Simulation summary

AlN (space group P6̄m2, hexagonal) by GGA-PBEsol (remark: doubtful: it includes the strain energy of another functional's geometry) → ΔE relative to the WZ phase 768.7 meV/atom
rock-salt ZnO (space group Fm-3m) by r2SCAN meta-GGA (remark: doubtful: it includes the strain energy of another functional's geometry) → ΔE relative to the WZ phase 104.0 meV/atom
InN (space group F-43m) by TPSS → ΔE relative to the WZ phase 12.16 meV/atom
NaCl-type GaN by GGA-PBE → ΔE relative to the WZ phase 479.3 meV/atom